Simulation summary

Within r2SCAN+D3(BJ), a freestanding sheet of HfZrVS6 in P312 (1 layer thick) is found to have a magnetic moment of 0.1 μB/atom.